BaMgAl₃ (I4̄m2), at the lattice parameters of BaMgGa₃ by r2SCAN → ρλ figure of merit for c-axis transport 28.55 10⁻¹⁶ Ω m²
Zr₃N₂ (R3m) by r2SCAN → ρλ figure of merit for c-axis transport 13.65 10⁻¹⁶ Ω m²
La₂Si₂Te (R3̄m), at the lattice parameters of La₂Ge₂Te by r2SCAN → ρλ figure of merit for c-axis transport 145.4 10⁻¹⁶ Ω m²
CaScTaIr₂ (I4̄m2) by r2SCAN → ρλ figure of merit for c-axis transport 17.90 10⁻¹⁶ Ω m²
In₂Au₂Ag (P3̄m1) by PBEsol → ρλ figure of merit for c-axis transport 16.80 10⁻¹⁶ Ω m²
Ta₂V₂CN (P3̄m1) by r2SCAN → ρλ figure of merit for c-axis transport 14.51 10⁻¹⁶ Ω m²
WRu₃Cu₂ (P4/mmm) by r2SCAN → ρλ figure of merit for c-axis transport 11.01 10⁻¹⁶ Ω m²
WMoN (P4/nmm) by PBEsol → ρλ figure of merit for c-axis transport 24.37 10⁻¹⁶ Ω m²
Ba₂NiZnAs₂ (P6̄m2) by r2SCAN (remark: doubtful: two programs disagree under PBEsol) → ρλ figure of merit for c-axis transport 48.87 10⁻¹⁶ Ω m²
Sn2Te (P63/mmc) by r2SCAN → ρλ figure of merit for c-axis transport 19.16 10⁻¹⁶ Ω m²
V₂WRh (P4/mmm) by r2SCAN → ρλ figure of merit for c-axis transport 10.11 10⁻¹⁶ Ω m²
HfTiMoNi (P4mm) by r2SCAN → ρλ figure of merit for c-axis transport 16.05 10⁻¹⁶ Ω m²